DFT results

Calculations on a sheet of GaSe (two layers, parallel, Se over Ga) with HSE06@PBE yield an electron affinity of 3.65 eV.
Calculations on a sheet of MoTe2 (two layers, parallel, Te over Te) with DFT (LDA) yield an electron affinity of 4.03 eV.